DFT results

PBE with spin-orbit coupling in second variation run on trigonal LaMnOsO6 in No. 149 finished: magnetocrystalline anisotropy constant K (PBE) = 30.12 MJ/m³, MCA energy per magnetic site calculated with the PBE functional = 10.99 meV, orbital part of the moment on the most strongly magnetic atom with the Perdew-Burke-Ernzerhof functional = -0.018 μB